S2SeZn3 [P3m1, No. 156] was studied in GGA-PBEsol, where its lattice constant a equals 3.854 Å, its lattice constant c equals 9.450 Å, its density equals 4.634 g/cm³, its mean distance to the nearest neighbour equals 2.337 Å and its shortest distance between two atoms equals 2.314 Å.

Fe substituting for Zn (site 2 of 3) in Mg2Zn3O5 [Cm] (1 in 9) was studied in GGA-PBE, where its lattice constant a equals 10.80 Å, its lattice constant b equals 3.269 Å, its lattice constant c equals 8.001 Å, its mean distance from the doped site to its 4 nearest neighbours equals 1.995 Å and its change in volume per atom equals 0.315 %.